With DFT (PBE), we obtain for a 2D form of S3SeW2 (+1% biaxial strain in its plane) a mean distance to the nearest neighbour of 2.445 Å, a height between the outermost atoms of 3.280 Å, a shortest distance from S to its first shell of neighbours of 2.418 Å and a longest distance from S to its first shell of neighbours of 2.434 Å.
Calculations on zinc blende BeSe (+3% shear strain between [110] and [001]) with DFT (PBEsol) yield a mean distance to the nearest neighbour of 2.207 Å, a shortest distance from Be to its first shell of neighbours of 2.207 Å and a longest distance from Be to its first shell of neighbours of 2.240 Å.
With DFT (PBE), we obtain for FeNiO6Ti2 (No. 146) (+2% biaxial strain in the (0001) plane, other dimensions held) a mean distance to the nearest neighbour of 1.948 Å, a shortest distance from Ni to its first shell of neighbours of 2.124 Å and a longest distance from Ni to its first shell of neighbours of 2.150 Å.
With DFT (PBEsol), we obtain for Co2ZrSi2 (I4/mmm) (+1.5% shear strain between [100] and [001]) a mean distance to the nearest neighbour of 2.342 Å, a shortest distance from Si to its first shell of neighbours of 2.214 Å and a longest distance from Si to its first shell of neighbours of 2.343 Å.
With DFT (PBEsol), we obtain for Cd2O6SiSn (No. 146) (on the lattice of Mg2SnSiO6) a mean distance to the nearest neighbour of 1.844 Å and a mean distance from the Cd site to its 6 nearest neighbours of 2.206 Å.
Calculations on a 2D form of S2Ta with DFT (PBEsol) yield a mean distance to the nearest neighbour of 2.458 Å, a height between the outermost atoms of 3.063 Å, a lattice constant a of 3.329 Å and a mean distance from the Ta site to its 6 nearest neighbours of 2.458 Å.
With DFT (PBE), we obtain for MoNbW2 (No. 47) (-1.5% biaxial strain in the (001) plane, other dimensions held) a mean distance to the nearest neighbour of 2.726 Å, a shortest distance from Nb to its first shell of neighbours of 2.726 Å and a longest distance from Nb to its first shell of neighbours of 2.769 Å.
With DFT (PBEsol), we obtain for a 2D form of Bi2SnTe4 (on the lattice of GeBi2Te4) a mean distance to the nearest neighbour of 3.058 Å, a height between the outermost atoms of 11.37 Å and a mean distance from the Sn site to its 6 nearest neighbours of 3.106 Å.
With DFT (PBEsol), we obtain for HfMoN2 (P-6m2) (+4.5% shear strain between [11-20] and [1-100]) a mean distance to the nearest neighbour of 2.074 Å, a shortest distance from Hf to its first shell of neighbours of 2.078 Å and a longest distance from Hf to its first shell of neighbours of 2.191 Å.
Calculations on W2Se (P4/nmm) (on the lattice of Ta2Se) with PBE+D3(BJ) yield a mean distance to the nearest neighbour of 2.718 Å and a mean distance from the W site to its first shell of neighbours of 2.954 Å.
With DFT-LDA, we obtain for a 2D form of Al4SSe2Te (+1.5% biaxial strain in its plane) a mean distance to the nearest neighbour of 2.427 Å, a height between the outermost atoms of 5.074 Å, a shortest distance from Te to its first shell of neighbours of 2.626 Å and a longest distance from Te to its first shell of neighbours of 2.652 Å.
With DFT (PBE), we obtain for Al2Cu2SSe3 (No. 5) (on the lattice of Cu2Ga2SSe3) a mean distance to the nearest neighbour of 2.367 Å and a mean distance from the Al site to its 4 nearest neighbours of 2.411 Å.